face-centered cubic platinum; DFT-r2SCAN; density of states N(E) averaged over approximately E_F ± 0.2 eV: 1.798 states/eV per atom; average Fermi velocity: 4.224 10⁵ m/s; isotropic shear modulus μ (Hill approximation): 57.57 GPa; VRH Young's modulus: 161.0 GPa; stiffness matrix element C11: 321.4 GPa; stiffness matrix element C12: 236.4 GPa; vs lab value: shear modulus = 61 GPa (fcc, commercial purity), Young's modulus = 172 GPa (in tension), C11 = 346.7 GPa (single crystal, 300 K), C12 = 251 GPa (cubic, single crystal, 298 K)
ordered Li4Sn0.5Ge0.5O4 (#38), sheared by +3% between the [010] and [001] axes; GW (G₀W₀@r2SCAN); theoretical direct band gap: 5.992 eV; median photon energy hν for optical transitions: 12.70 eV
Nb5Mo3 (#123); DFT-PBEsol; density of states N(E) averaged over approximately E_F ± 0.2 eV: 0.776 states/eV per atom
KTlPb2Br6 (#146); sX-LDA; theoretical bandgap energy: 2.9 eV